Calculated properties

Task: estimate the r²SCAN-D4//ωB97X-D3(BJ) result for gas-phase NH$_{2}$⁺ formation via e⁻ + Ta(NH$_{2}$)$_{2}$ → Ta(NH$_{2}$) + NH$_{2}$⁺ + 2e⁻ (remark: not checked against measurements).
Answer: thermochemical onset at 0 K 15.37 eV

Q: What does a collision-limit estimate on CCSD(T)//PBE0-D3(BJ) give for the gas-phase reaction [BaF2]2 → 2 BaF2 (remark: not checked against measurements)?
A: The log10 of an upper bound on the high-pressure rate constant in s⁻¹ at 200 °C is -8.5, the log10 of an upper bound on the high-pressure rate constant in s⁻¹ at 300 °C is -3.8 and the log10 of an upper bound on the high-pressure rate constant in s⁻¹ at 400 °C is -0.6.

Q: What does ωB97M(2) with measured sublimation enthalpies and rev-vdW-DF2's formation energy of the solid give for the reaction Co(iPr-amd)2(g) + AlI3(g) → CoAl(s) + 2 CH3CN(g) + 7/2 C2H4(g) + 2 HCN(g) + 3/2 I2(g) + 3 CH4(g) (iPr-amd: N,N'-diisopropylacetamidinate) (remark: the same calculation in ωB97M-V missed its lab check)?
A: The ΔH$_{rxn}$(298 K) is 7.42 eV.

Q: What does LAK on r²SCAN geometries give for an O atom (bonded to 1 In and 2 Zn; 3.16 Å from the defect) at an O vacancy holding one H (charge -1; as H on metal; the missing O was bonded to 1 In and 3 Zn; nearest metals Zn at 1.7 Å, Zn at 1.9 Å, Zn at 2.6 Å, In at 3.1 Å and Ga at 3.3 Å) in amorphous InGaZnO4 (remark: such values missed their lab check; a learned potential made the glass; metals trap two of the electrons, and in HSE06 such forms are almost never as stable as charge +1)?
A: The NQCC C_Q for ¹⁷O is 4.66 MHz.

Q: What does harmonic transition-state theory on rev-vdW-DF2 give for the decomposition of HCHO* to CH$_{2}$* and O* on the Sc/Si-terminated (010) surface of ScSi indexed with c < a < b (remark: this method missed its lab check on barriers)?
A: The log10 of the forward rate constant in s⁻¹ at 200 °C is 1.2, the log10 of the forward rate constant in s⁻¹ at 300 °C is 3.3, the log10 of the forward rate constant in s⁻¹ at 400 °C is 4.8 and the reactive sticking coefficient at 300 °C (log10) is 0.0.

Task: estimate the RPBE//r²SCAN+rVV10 result for butylphosphonic acid adsorbed on clean tungsten (110) surface (1.13 nm² of surface per supercell) (remark: not checked against measurements).
Answer: molecular E$_{ads}$, negative for exothermic adsorption -0.50 eV

Task: estimate the PBEsol result for gallium-doped wurtzite Al$_{0.67}$Sc$_{0.33}$N (8.33% of cation sites) ((0001) growth plane, 0% biaxial strain, disorder represented by a single quasi-random Al$_{28}$Sc$_{16}$Ga$_{4}$N$_{48}$ supercell) (remark: not checked against measurements).
Answer: static k value perpendicular to the c-axis at fixed strain 10.15 and ε$_{∥}$(0) for E ∥ c at fixed strain 14.01

Q: What does rev-vdW-DF2 give for *CH$_{3}$C(C)C(CH$_{2}$)CH$_{3}$ → *CH$_{3}$C(C)C(CH)CH$_{3}$ + *H over Ru(0001) (remark: not checked against measurements)?
A: The surface reaction energy ΔE, each adsorbate in its own cell is -0.56 eV.

Task: estimate the RPBE//rev-vdW-DF2 result for a layer of atomic oxygen adsorbed on the nitrogen-terminated (10$\bar{1}$1) face of ε-TaN (slab area 1.12 × 10⁻¹⁴ cm² per cell) (remark: not checked against measurements; the surface itself rearranges).
Answer: mean reaction energy per adsorbate for forming the adlayer from O$_{2}$(g), at 7.1 nm⁻² -3.48 eV and mean reaction energy per adsorbate for forming the adlayer from O$_{2}$(g), at 10.7 nm⁻² -3.11 eV

Q: What does rev-vdW-DF2 give for the splitting of surface-bound Ti(HN(CH$_{3}$)$_{2}$)(NH$_{2}$) into Ti(NH$_{2}$) and HN(CH$_{3}$)$_{2}$ adsorbates on the nitrogen/titanium-terminated (100) face of TiN?
A: The length of the breaking Ti-N bond in the transition state is 3.54 Å, the ν$_{imag}$ of the transition state (magnitude, slab frozen) is 76 cm-1, the net charge on the adsorbate at the saddle point (Bader partitioning) is 0.25 e and the ΔE$_{ZPE}$‡ for the forward reaction is -0.06 eV.

Task: estimate the r²SCAN on HSE06 geometries result for C on O's site in MgO [Fm-3m] (charge +3, spin 1/2, about Cs symmetry, nucleus: C with 2 O at 1.43 Å and 4 Mg at 1.97 to 2.40 Å, part of the defect and with the most spin) (remark: this charge is never the stable one; in a test radical the isotropic part was over 25% off the all-electron value).
Answer: ¹³C isotropic hyperfine parameter a$_{iso}$ 167 MHz and ¹³C anisotropic hyperfine parameter b (A∥ = a + 2b) 79.3 MHz

Q: What does rev-vdW-DF2 give for the splitting of adsorbed O$_{2}$ into 2 oxygen adatoms on the (111) surface of iridium precovered with 1.9 ethylcyclopentadienyl ligands per square nanometer (slab area 1.61 × 10⁻¹⁴ cm² per cell)?
A: The O–O separation in the transition state of the bond undergoing scission is 1.68 Å, the ν$_{imag}$ of the transition state (magnitude, slab frozen) is 370 cm-1, the net charge on the adsorbate at the saddle point (Bader partitioning) is -0.97 e and the ΔE$_{ZPE}$‡ for the forward reaction is -0.03 eV.

Task: estimate the rev-vdW-DF2 with spin-orbit coupling result for 3L MoS$_{2}$ (AbA/CaC/AcA) (site letters run upward through the stack, cations lowercase and anions uppercase) (remark: not checked against measurements).
Answer: valence band maximum at the Γ point with respect to the top-surface vacuum level -5.584 eV, layer 1 contribution to the VBM (layers counted from the bottom) 28 %, layer 2 contribution to the VBM (layers counted from the bottom) 57 %, layer 3 contribution to the VBM (layers counted from the bottom) 16 %, E$_{CBM}$ at wave vector 0.53 × ΓK w.r.t. the vacuum above the top surface -4.538 eV and layer-projected weight of the conduction band minimum (CBM) on layer 1 from the bottom 18 %

Task: estimate the RPBE//rev-vdW-DF2 result for *CH$_{2}$CHCHCHCHCHCC + *O → *CHCHCHCHCHCHCC + *OH on Cu(111) (remark: not checked against measurements).
Answer: surface reaction energy ΔE, each adsorbate in its own cell 0.49 eV

Q: What does optB88-vdW//rev-vdW-DF2 give for the elementary step CH$_{2}$OH* + * → CH$_{2}$* + OH* on Al-terminated RuAl(100) (remark: not checked against measurements)?
A: The surface reaction energy ΔE, each adsorbate in its own cell is -0.92 eV.

Q: What does r²SCAN on r²SCAN+rVV10 geometries give for a Zn atom (bonded to 2 C) of gaseous diisopropylzinc (Zn(iPr)2) (one molecule in free space)?
A: The ground-state QTAIM charge of Zn is 0.73 e and the Q$_{Bader}$ of Zn (final state, incl. core-hole charge) is 1.26 e.